Task: estimate the r²SCAN+D3(BJ) result for rhombohedral Sn$_3$TeSe$_8$ [#166] (shear strain of +0.75% between the [11$\bar{2}$0] and [0001] directions).
Answer: lowest zone-centre optic mode frequency (negative when imaginary) 55.79 cm^-1

Q: What does r²SCAN give for rhombohedral SrBaTe$_2$ [#166] (remark: without LO-TO splitting)?
A: The highest phonon wavenumber at q = 0 (without LO–TO splitting) is 133 cm^-1.

Task: estimate the r²SCAN+D3(BJ) result for trigonal RbCs$_2$Br$_3$ [#164].
Answer: calculated electronic band gap 4.84 eV

Q: What does PET-MAD-S 1.6+D3(BJ) (machine-learned potential) give for tetragonal AlInLi$_2$Te$_4$ [#82]?
A: The elastic tensor component C$_{44}$ is 19.31 GPa, the maximum phonon frequency at Γ (simulation cell) is 344.1 cm^-1, the Poisson's ratio (Voigt–Reuss–Hill average) is 0.297, the polycrystalline P-wave velocity is 3.202 km s⁻¹, the transverse sound velocity v$_t$ of the polycrystalline aggregate is 1.721 km s⁻¹ and the Debye temperature Θ$_D$ from the average sound velocity is 182.6 K.

Q: What does TASK give for trigonal CdCa$_2$P$_2$ [#156]?
A: The direction-averaged hole mass m$_h$ (harmonic mean) is 0.499 m_0.

Q: What does PET-OMat-S (machine-learned potential) give for monoclinic Al$_2$CuTi$_3$ [#10]?
A: The lowest zone-centre optic mode frequency (negative when imaginary) is 109.3 cm^-1.

Task: estimate the GGA-PBEsol result for tetragonal Al$_2$Co$_3$V [#123] (under uniaxial strain of +2.4% in the [001] direction).
Answer: avg. transverse strain ε$_T$ -1.047 %

Q: What does HSE06+D3(BJ) give for 1T-PdSe$_2$ (pressurized to 4 GPa)?
A: The calculated electronic band gap is 0.00 eV.
Experimentally, PdSe2 (orthorhombic, Pbca) has a band gap of 0.4 eV (polycrystal, thermal gap, p-type).

Task: estimate the PET-OMat-S (machine-learned potential) result for monoclinic Ca$_2$N$_2$H [#15] (cell parameters taken from Ba$_2$N$_2$H) (remark: without LO-TO splitting).
Answer: highest phonon wavenumber at q = 0 (without LO–TO splitting) 1110 cm^-1

Task: estimate the GGA-PBEsol result for orthorhombic CuKS [#62].
Answer: calculated direct gap E$_g$,dir 1.717 eV

Task: estimate the r²SCAN result for zinc-blende BeSe [#216] ((001) plane strained biaxially by +1%, remaining dimensions unchanged).
Answer: strain energy per atom 1.967 meV/atom and average of the two in-plane principal stresses (tension taken as positive) 1.794 GPa

Q: What does GGA-PBEsol give for Hf6PtAl2 [P-62m] (-2% biaxial strain in the (11-20) plane)?
A: The average DOS within approximately ±0.2 eV of the Fermi level is 0.836 states/eV per atom, the strain energy per atom is 11.41 meV/atom and the average of the two in-plane principal stresses (tension taken as positive) is -4.728 GPa.

Task: estimate the HSE12 result for PdAl2 [Fm-3m] (+4.5% shear strain between [110] and [001]).
Answer: average DOS within approximately ±0.2 eV of the Fermi level 0.310 states/eV per atom, average v$_F$ 12.99 10⁵ m/s, strain energy per atom 5.116 meV/atom and tangential stress 1.958 GPa

Q: What does LDA give for cubic BiRhTi [#216]?
A: The lowest zone-centre optic mode frequency (negative when imaginary) is 185.0 cm^-1.

Task: estimate the vdW-DF-cx result for rhombohedral ZnNa$_2$O$_2$ [#166] (cell parameters taken from Na$_2$NiO$_2$).
Answer: average DOS within approximately ±0.2 eV of the Fermi level 0.611 states/eV per atom

Task: estimate the r²SCAN result for orthorhombic WMo$_2$TaN$_4$ [#38].
Answer: formation energy -0.60 eV per atom